HSE predicts that MoC [F4̄3m, No. 216] has a formation energy from the elements of 0.53 eV per atom. Measurements on MoC (phase not stated) find a formation enthalpy of -2 kcal/mol (298 K).